DFT results

MoCp(CO)2(NO) adsorbed on Mo(321) by rev-vdW-DF2 → longest intra-adsorbate C-O bond length 1.41 Å, length of the Mo–N bond in the adsorbed state 2.06 Å, length of the N–O bond in the adsorbed state 1.49 Å
Ru(cod)(CO)3 adsorbed on Ru(0001), cod: 1,5-cyclooctadiene by rev-vdW-DF2 (remark: a ligand is bound by another atom than usual) → longest intra-adsorbate C-O bond length 1.25 Å